{"compound": "AgIn4MnS8", "space_group": "No. 160", "method": "r²SCAN", "widest phononic band gap [cm⁻¹]": 8}
{"compound": "Ca2BiZnO5", "space_group": "Cmc21", "method": "r²SCAN", "widest phononic band gap [cm⁻¹]": 8}
{"compound": "BiMgIO6", "space_group": "P312", "method": "r²SCAN", "widest phononic band gap [cm⁻¹]": 16}